First-principles data

With rev-vdW-DF2, we obtain for Ge<sub>4</sub>S<sub>7</sub>SeSn<sub>4</sub> (P1, No. 1) an excess enthalpy over a mechanical mixture of P21/c SnGeS<sub>2</sub> and P21/c SnGeSe<sub>2</sub> of 2.065 meV atom⁻¹.
Calculations on Ge<sub>4</sub>SSe<sub>7</sub>Sn<sub>4</sub> (P1, No. 1) with hybrid DFT (HSE06) (remark: doubtful: it includes the strain energy of another functional's geometry) yield an excess enthalpy over a mechanical mixture of P21/c SnGeS<sub>2</sub> and P21/c SnGeSe<sub>2</sub> of 1.803 meV atom⁻¹.
Calculations on GeSSeSn (Pc, No. 7) with rev-vdW-DF2 yield an excess enthalpy over a mechanical mixture of P21/c SnGeS<sub>2</sub> and P21/c SnGeSe<sub>2</sub> of 6.298 meV atom⁻¹.